First-principles data

Ir$_2$TiZrAs$_2$ in Pm by hybrid DFT (HSE06) => calculated minimum direct band gap 1.30 eV, calculated band-gap energy (incl. SOC) 1.15 eV, calculated minimum vertical band gap in the presence of SOC 1.15 eV
RhZnCa$_2$O$_6$ in C2/m by hybrid DFT (HSE06) => calculated minimum direct band gap 1.30 eV
K₃TbGe₃O₈(OH)₂ in Pnma by hybrid DFT (HSE06) (remark: 4f levels left out) => calculated minimum direct band gap 5.61 eV
Ga$_2$RaSiS$_6$ in P1 by hybrid DFT (HSE06) => calculated minimum direct band gap 4.12 eV, calculated band-gap energy (incl. SOC) 3.99 eV, calculated minimum vertical band gap in the presence of SOC 4.12 eV
PrHF$_{10}$B$_2$ in P2$_1$/m by DFT (r2SCAN) (remark: 4f levels left out) => calculated minimum direct band gap 8.52 eV
TaRb$_3$Br$_2$F$_6$ in C2/m by hybrid DFT (HSE06) => calculated minimum direct band gap 4.46 eV, calculated band-gap energy (incl. SOC) 4.26 eV, calculated minimum vertical band gap in the presence of SOC 4.26 eV
K2RuBr2Cl4 in Fmmm by r2SCAN+rVV10 => calculated minimum direct band gap 0.40 eV
C$_6$H$_{16}$I$_4$N$_2$Pb in P2$_1$/c by hybrid DFT (HSE06) => calculated minimum direct band gap 2.90 eV, calculated band-gap energy (incl. SOC) 2.00 eV, calculated minimum vertical band gap in the presence of SOC 2.00 eV
Fr6BaF8 in Fm-3m by DFT (r2SCAN) => calculated minimum direct band gap 5.26 eV, calculated band-gap energy (incl. SOC) 5.06 eV, calculated minimum vertical band gap in the presence of SOC 5.06 eV
FeCu$_6$O$_8$ in Fm$\bar{3}$m by hybrid DFT (HSE06) => calculated minimum direct band gap 0.91 eV
RbTlTe5 in Cm by hybrid DFT (HSE06) => calculated minimum direct band gap 0.83 eV, calculated band-gap energy (incl. SOC) 0.37 eV, calculated minimum vertical band gap in the presence of SOC 0.77 eV
TbKP$_4$O$_{12}$ in P2$_1$ by hybrid DFT (HSE06) (remark: 4f levels left out) => calculated minimum direct band gap 7.45 eV